According to PBEsol on HSE06 geometries, a defect pair of Cu replacing Zn and a Zn vacancy (CuZn–VZn) in zincite (ZnO) (charge -2, spin 1/2, about Cs symmetry, nucleus: Zn with 4 O at 1.94 to 1.97 Å, 3.29 Å from the atom with the most spin) (remark: the isotropic part lacks core polarization) has an isotropic part of the zinc-67 hyperfine coupling of -1.70 MHz and a b(⁶⁷Zn) (hyperfine convention A∥ = a + 2b) of 0.19 MHz. According to PBEsol on HSE06 geometries, a defect pair of Mg replacing Zn and a Zn vacancy (MgZn–VZn) in InGaZnO₄ [P2/m] (Ga and Zn ordered in rows, charge -1, spin 1/2, about C1 symmetry, nucleus: Zn with 4 O at 1.97 to 1.99 Å, 1.99 Å from the atom with the most spin) (remark: this charge is never the stable one; the isotropic part lacks core polarization) has an isotropic part of the zinc-67 hyperfine coupling of -14.2 MHz and a b(⁶⁷Zn) (hyperfine convention A∥ = a + 2b) of -1.66 MHz.